Simulation summary

When the aqueous equilibrium [NbO(OH)4(H2O)]⁻ + H3PO4 ⇌ [NbO(HPO4)(OH)2(H2O)]⁻ + 2 H2O (ligand, in any protonation state: phosphate) is calculated with PBE0-D3(BJ)/SMD//B3LYP-D4 with 12 explicit outer waters (remark: not checked against measurements, and ωB97M-V/SMD's mean absolute error on binding constants is 1.8 log units), the log10 of the equilibrium constant at 25 °C is 5.0.

We ran DFT-r2SCAN on the Pdᵢ defect in HfO₂ (space group Pca2₁, No. 29) (in the lowest-energy configuration along its migration path) (remark: a rival form or path lies close; not checked against measurements) and found that its relaxation volume (charge +2, Fermi level at the valence band top) is 18.3 Å³ and its relaxation volume (charge +2, Fermi level at the conduction band bottom) is 21.8 Å³.

We ran LAK on r²SCAN geometries on an O atom (of a hydroxyl; neighbours Zn at 2.04 Å (which has 4 O), In at 2.17 Å (5 O), In at 2.25 Å (6 O); H at 1.006 Å; 1.01 Å from the defect) at interstitial H (charge -1; as a hydroxyl; nearest metals Zn at 2.7 Å, In at 2.8 Å, In at 2.8 Å, In at 2.8 Å and Zn at 2.9 Å) in amorphous mixed oxide of indium, gallium and zinc in the atomic proportions 5:1:3 (remark: such values missed their lab check; a learned potential made the glass; it may ionize in a larger cell; metals trap two of the electrons, and in HSE06 such forms are almost never as stable as charge +1; includes a lasting rearrangement of the glass) and found that its quadrupole coupling C_Q of ¹⁷O is -4.59 MHz and its field-gradient asymmetry η is 0.48.

We ran r²SCAN+rVV10 on the (100) 180° domain wall in orthorhombic Pca21 ZrO₂ (with the tetragonal pattern reversed and the polar layers in register, strained across the polar axis by 0% along a and -1.5% along b) and found that its mean bond length of Zr (inside a domain) is 2.154 Å, its mean bond length of Zr (at the wall) is 2.166 Å and its mean bond length of Zr (at the moving wall's transition state) is 2.157 Å.

When the •Ge≡Ge3 defect near the GeO₂/Ge(001) interface (1.5 Å into the Ge from interface 2, total charge 0, reaction: Ge• + H2O → Ge-OH + H) is calculated with LC-ωPBE (remark: one path at one site in one model; the released atom ends up bonded, not free; an end point may not be fully relaxed; the path dips below its end; not checked against measurements), the reaction energy (final less initial state) is 0.83 eV.

When an In atom (neighbours O at 2.01, 2.06, 2.11 and 2.15 Å; nearest metal Ga at 3.27 Å; 3.5 Å from the defect) at interstitial H (charge +1; as a hydroxyl; nearest metals Ga at 2.4 Å, Ga at 2.7 Å, In at 2.8 Å, Ga at 3.1 Å and Ga at 3.4 Å) in amorphous mixed oxide of indium, gallium and zinc in the atomic proportions 3:2:1 is calculated with DFT-r2SCAN (remark: not checked against measurements; a learned potential made the glass; without the cell's charged background, about 0.2 eV higher per unit of positive charge; with the core hole its sign may differ), the initial-state In 1s binding-energy shift (relative to its element's mean in the defect-free film) is 0.65 eV and the initial-state In 1s binding-energy shift (relative to the same atom without the defect) is 0.57 eV.

When the band of the Si-O stretch of OH bonded to Si (mixed with the bend of OH bonded to Si; the lower in wavenumber of 2 such; one mode per cell) at the reacting site after the step H2O(g) → OH* + H* (at the two atoms of one dimer (bare Si and bare Si)) on clean Si(001)-2×1 (2.4 nm² cell) is calculated with r²SCAN+rVV10 (remark: the product may have lower forms), the mean length of the stretching bonds is 1.656 Å, the Cartesian force constant between the bond's two atoms (along the bond) is 24.7 eV/Å² and the share of the named motion in the band is 49 %.

When H on Se's site in free-standing monolayer 1T-ZrSe2 is calculated with r²SCAN+rVV10, the most stable charge with Fermi level in mid gap is 1 e.

When amorphous indium gallium zinc oxide (In:Ga:Zn = 4:2:3 in atomic ratio) with interstitial hydrogen (sample size 24 (sites that can act as electron traps), Fermi level at EC) is calculated with HISS (remark: a learned potential made the glass), the share of sites whose stable charge is +1 is 96 % and the share of sites whose stable charge is -1 is 4 %.

We ran HSE06 on r²SCAN+rVV10 geometries on Lu,Ta-codoped polar orthorhombic Hf₀.₅Zr₀.₅O₂ (Pca2₁) with 3.12% Lu and 3.12% Ta on the cation sites (zero stress, single Hf₁₅Zr₁₅LuTaO₆₄ SQS cell, homogeneous polarization switching with polar and spacer layers interchanged) (remark: not checked against measurements; may be too low, as this method's own top may lie elsewhere; another path to the same state is lower) and found that its switching barrier is 44.2 meV per formula unit.

We ran a collision-limit estimate on ωB97M-V//PBE0-D3(BJ) on the gas-phase reaction V(NtBu)Cl3 → V(NtBu)Cl2 + Cl (remark: not checked against measurements) and found that its log10 of an upper bound on the high-pressure rate constant in s⁻¹ (200 °C) is -17.0, its log10 of an upper bound on the high-pressure rate constant in s⁻¹ (300 °C) is -10.9 and its log10 of an upper bound on the high-pressure rate constant in s⁻¹ (400 °C) is -6.6.

When the reaction Ti-O + H2O → Ti-OH + H-O of one molecule with one Ti-O bond in amorphous-phase TiO₂ (at the TS for cleavage of one typical Ti–O bond (length 1.77 Å, Ti–O–Ti angle 155°, Ti center bound to 6 O, departing O to 2 Ti)) is calculated with r²SCAN+rVV10 (remark: a learned potential made the glass; other bonds change too; the attacked bond doesn't fully break), the distance from the attacked Ti to the leaving O is 1.94 Å, the distance from the attacked Ti to the molecule's O is 2.21 Å, the distance from the molecule's O to the transferred H is 1.59 Å and the distance from the leaving O to the transferred H is 1.01 Å.

When a pair of neutral Y and Zr atoms in vacuum (collision: head-on, energy: CM frame, electronic state: lowest found) is calculated with scalar-relativistic PBE0 (remark: not checked against measurements), the distance of closest approach (at 1000 eV) is 0.648 Å and the distance of closest approach (at 3000 eV) is 0.464 Å.

When a Ga atom (bonded to 5 O; 3.79 Å from the defect) at an O vacancy (charge 0; the missing O was bonded to 1 In and 2 Ga; nearest metals Ga at 1.6 Å, In at 1.6 Å, Ga at 2.7 Å, Ga at 3.0 Å and In at 3.2 Å) in indium gallium oxide (amorphous, 1 In per 1 Ga) is calculated with DFT-r2SCAN (remark: such values missed their lab check; a learned potential made the glass), the quadrupole coupling C_Q of ⁷¹Ga is -14.0 MHz and the field-gradient asymmetry η is 0.67.

We ran optB88-vdW//rev-vdW-DF2 on cyclo[CH(CH₃)CH₂CH₂CH₂CH₂] adsorbate on the Si-terminated PtSi(011) facet (axes b < a < c) (remark: the same calculation in rev-vdW-DF2 missed its lab check on binding energies) and found that its harmonic free energy of adsorption at 10 Pa (200 °C) is 0.57 eV, its harmonic free energy of adsorption at 10 Pa (300 °C) is 0.82 eV and its harmonic free energy of adsorption at 10 Pa (400 °C) is 1.06 eV.

When a pair of neutral O and V atoms in vacuum (lowest-lying state found, classical elastic scattering, repulsive part of the interaction, vs. relative kinetic energy) is calculated with scalar-relativistic LDA (remark: not checked against measurements), the momentum-transfer cross section (at 100 eV) is 1.92 Å², the momentum-transfer cross section (at 300 eV) is 1.17 Å², the momentum-transfer cross section (at 1000 eV) is 0.573 Å² and the momentum-transfer cross section (at 3000 eV) is 0.237 Å².

We ran HSE06 on r²SCAN+rVV10 geometries on polar orthorhombic (Pca21) HfO2 with Ce on 6.25% of the cation sites (clamped to the polar phase's (001) plane at -1% biaxial strain, in its own lowest orientation, one quasi-random Hf30Ce2O64 cell) (remark: not checked against measurements) and found that its energy relative to the polar Pca21 film is 0.0 meV per formula unit.

When an H atom (neighbours Zn at 1.66 Å (which has 4 O), In at 1.98 Å (4 O); nearest O at 2.50 and 2.61 Å) at interstitial H (charge -1; as H on metal; nearest metals Zn at 1.7 Å, In at 2.0 Å, Ga at 2.9 Å, Zn at 2.9 Å and Zn at 3.2 Å) in amorphous mixed oxide of indium, gallium and zinc in the atomic proportions 3:1:2 is calculated with HSE06 on r²SCAN geometries (remark: such values missed their lab check, which had only other elements; a learned potential made the glass; usually not the lowest form at this charge), the quadrupole coupling C_Q of ²H is 0.044 MHz and the field-gradient asymmetry η is 0.73.

We ran PBEsol + non-self-consistent spin-orbit coupling on rescaled r²SCAN geometries on a free-standing 1.12 nm thick (111) film of IrAl (space group Pm-3m) (13 atomic layers, both faces Al-terminated, 300 K, current along [10-1]) (remark: not checked against measurements) and found that its ballistic conductance per width is 6.84 G₀/nm, its ballistic conductance per cross-sectional area is 0.472 ×10¹⁵ S/m², its ratio to the bulk's ballistic conductance per area is 1.54 and its ratio to the bulk's conductivity (at the same constant relaxation time) is 1.15.

We ran transition-state theory on HSE06-D3(BJ)//r²SCAN+rVV10 with a ωB97M-V cluster correction on the etch step (*O)3SiH + HF(g) → (*O)3SiF + H2(g) (HF replacing H) on α-cristobalite SiO2(101) with 4.9 Si-H per nm² (cell area 1.63 nm²) (remark: r2SCAN+rVV10 missed its lab check on barriers) and found that its log10 of the rate of crossing the barrier in s⁻¹ (from the gas at 1 Torr, per free site, 25 °C) is -19.6, its log10 of the rate of crossing the barrier in s⁻¹ (from the gas at 1 Torr, per free site, 250 °C) is -9.9, its log10 of the rate of crossing the barrier in s⁻¹ (from the gas at 1 Torr, per free site, 600 °C) is -4.7, its log10 of the rate constant of crossing the barrier in s⁻¹ (from the adsorbed state, 25 °C) is -13.7 and its log10 of the rate constant of crossing the barrier in s⁻¹ (from the adsorbed state, 250 °C) is -2.6.

We ran DFT-r2SCAN on the O-site N dopant in amorphous InGaZnO (In/Ga/Zn = 1/3/2) (charge -1, as a nitride ion, with N bonded to Ga at 1.83 Å, Ga at 1.83 Å, Ga at 1.84 Å) (remark: a learned potential made the glass) and found that its highest harmonic wavenumber of the defect's atoms, with the host held is 793 cm-1 and its Bader charge of that N is -1.64 e.

We ran rev-vdW-DF2 on r²SCAN+rVV10 geometries on one Nb atom on free-standing monolayer 1H-MoSe2 with two neighbouring empty Se columns (remark: not checked against measurements; leaving the opening costs more) and found that its barrier to pass through the sheet from its deepest site is 0.73 eV.

When the Feᵢ defect in 4H-SiC (chemical potentials referenced to the elemental phases) is calculated with DFT-HSE06 (remark: a lower state may be missing; a hybrid suits this metal reservoir poorly; not checked against measurements), the formation energy with Fermi level at valence band top (charge -2) is 10.96 eV.

We ran ωB97X-D3(BJ) on gaseous NiF⁺ (triplet, cation of: nickel monofluoride) and found that its Ni-F distance is 1.678 Å.

When the O₂ interstitial in amorphous InGaZnO₄ with a low mass density of 5.24 g cm⁻³ is calculated with DFT-r2SCAN (remark: a learned potential made the glass; not checked against measurements, and a related check on crystals missed), the standard deviation over sites beside voids of the effective correlation energy U is 0.43 eV.

When rock-salt Ga₀.₇₅Sc₀.₂₅N doped with 16.7 at.% Gd (cation basis) (zero stress, one Ga₂₈Sc₁₂Gd₈N₄₈ special quasirandom structure (SQS)) is calculated with r²SCAN+rVV10, the effective coordination number of Ga is 4.4, the mean bond length of Ga is 2.055 Å, the effective coordination number of Sc is 5.6, the mean bond length of Sc is 2.220 Å, the effective coordination number of Gd is 5.7 and the mean bond length of Gd is 2.378 Å.

We ran scalar-relativistic r²SCAN on a pair of neutral Nb and Ta atoms in vacuum (sign convention: + for a positive Ta end, state: lowest found) and found that its dipole moment (1.4 Å apart) is -0.06 D, its dipole moment (1.5 Å apart) is 0.02 D, its dipole moment (1.6 Å apart) is -2.20 D, its dipole moment (1.8 Å apart) is -1.98 D and its dipole moment (2 Å apart) is -1.98 D.

When a Zn atom (bonded to 4 O; 1.75 Å from the defect) at an O vacancy (charge +2; the missing O was bonded to 1 In, 1 Ga and 2 Zn; nearest metals Zn at 1.7 Å, In at 2.3 Å, Ga at 2.5 Å, Zn at 3.1 Å and Zn at 3.3 Å) in amorphous mixed oxide of indium, gallium and zinc in the atomic proportions 1:1:2 is calculated with LAK on r²SCAN geometries (remark: such values missed their lab check; a learned potential made the glass; includes a lasting rearrangement of the glass; the sign means little, as η is near 1), the quadrupole coupling C_Q of ⁶⁷Zn is -19.1 MHz.

When Mo(C2H5)F3 adsorbed on Mo(110) is calculated with RPBE//rev-vdW-DF2 (remark: the same calculation in rev-vdW-DF2 missed its lab check), the formation energy (against Mo(s), CH4(g), HF(g) and H2(g)) is -0.43 eV.

We ran DFT-r2SCAN on an O atom (bonded to 2 In and 1 Ga; 2.63 Å from the defect) at an O vacancy holding one H (charge +1; as H on metal; the missing O was bonded to 4 In; nearest metals In at 2.0 Å, In at 2.3 Å, In at 2.6 Å, In at 2.6 Å and In at 3.5 Å) in amorphous mixed oxide of indium, gallium and zinc in the atomic proportions 4:1:1 (remark: not checked against measurements; a learned potential made the glass; without the cell's charged background, about 0.2 eV higher per unit of positive charge; with the core hole its sign may differ) and found that its initial-state O 1s binding-energy shift (relative to its element's mean in the defect-free film) is 0.32 eV and its initial-state O 1s binding-energy shift (relative to the same atom without the defect) is 0.35 eV.

When the aqueous cleavage of the Sb-O bond of Sb(OH)2-OSb(OH)2 (a cluster model of the native oxide of a III-V compound of Sb) by H2O2 (keeping its O-O bond) (extra explicit waters: 3, etchant: 1 M, mechanism: associative) is calculated with PBE0-D3(BJ)/SMD//B3LYP-D4 (remark: this method missed its lab check; no saddle was found, so a constrained structure stands in for it), the Gibbs energy of the second transition state relative to the separated reactants (Sb-O breaks, 25 °C) is 29.6 kJ/mol.

When an ordered monolayer of the phosphonic acid C4H11O3P (R-PO(OH)2 → RPO3* + H2, R = butyl) on bare Co(0001) (4.76 molecules per nm², 1 per cell) is calculated with rev-vdW-DF2 (remark: this kind of calculation missed its lab check), the monolayer thickness (from the uncoated surface's top atom to the molecules', not counting H) is 6.9 Å.